Simulation summary

rev-vdW-DF2 run on Al(CH3CH(CH2)CH3)Cp adsorbed on Al/Sc-terminated Al3Sc(111) finished: shortest bond from adsorbate Al to surface Al = 2.62 Å, shortest bond from adsorbate Al to surface Sc = 2.84 Å, shortest bond from adsorbate C to surface Sc = 2.69 Å, longest Al-C bond length within the adsorbate = 2.08 Å, longest C-C bond length within the adsorbate = 1.54 Å
rev-vdW-DF2 run on Al(C2H5)3 adsorbed on Al-terminated RuAl(100) precovered with 15.8 O per nm², 1.07 nm² cell (remark: the surface itself rearranges; an adsorbed state may be short-lived; it may split as it lands; may include a further rebuilding of the surface) finished: shortest bond from adsorbate Al to surface Al = 2.73 Å, shortest bond from adsorbate C to surface Al = 2.18 Å, longest Al-C bond length within the adsorbate = 2.22 Å, longest C-C bond length within the adsorbate = 1.57 Å
rev-vdW-DF2 run on Al(Me-amd) adsorbed on Al-terminated θ-CuAl2(001) precovered with 8.2 N per nm², 1.46 nm² cell, Me-amd: N,N'-dimethylacetamidinate (remark: the surface itself rearranges; the search may have missed a lower arrangement of the layer; may include a further rebuilding of the surface) finished: shortest bond from adsorbate Al to surface Al = 2.63 Å, longest Al-N bond length within the adsorbate = 1.91 Å, longest C-N bond length within the adsorbate = 1.45 Å, Al-C bond length within the adsorbate = 2.31 Å, C-C bond length within the adsorbate = 1.49 Å